When rhombohedral Bi8Te3 (R-3m) (-1.5% biaxial strain in the (0001) plane, other dimensions held) is calculated with r2SCAN, the computed bandgap energy is 0.00 eV.
When CdI2-type SiS2 (P-3m1) is calculated with HSE06+D3, the computed bandgap energy is 2.26 eV.